Simulation summary

Rb2CoF4 (space group I4/mmm, No. 139) was studied in PET-OMat-S (machine-learned potential), where its mean atomic volume equals 17.6 Å³ per atom.